Zn$_2$PtSr$_6$ (space group P2$_1$/c) by DFT-r2SCAN → nearest-neighbour bond length d(Sr–Pt) 2.95 Å, nearest-neighbour bond length d(Sr–Zn) 3.29 Å